alpha-gallium(III) nitride, complex of a calcium-on-gallium substitution and a fluorine interstitial defect, charge -1, spin 1/2, about C1 symmetry, nucleus: N with 3 Ga at 1.89 to 2.04 Å and 1 Ca at 2.40 Å, with the most spin; r2SCAN on HSE06 geometries (remark: in a test radical the isotropic part was over 25% off the all-electron value); a_iso(¹⁴N) 49.4 MHz; nitrogen-14 anisotropic hyperfine parameter (A∥ − a)/2 36.0 MHz
wurtzite aluminum nitride [P63mc], complex of a magnesium-on-aluminum substitution and a zinc-on-aluminum substitution, charge -1, spin 1/2, about Cs symmetry, nucleus: N with 2 Al at 1.86 Å, 1 Mg at 2.05 Å and 1 Zn at 2.11 Å, with the most spin; r2SCAN on HSE06 geometries (remark: in a test radical the isotropic part was over 25% off the all-electron value); a_iso(¹⁴N) 32.6 MHz; nitrogen-14 anisotropic hyperfine parameter (A∥ − a)/2 27.8 MHz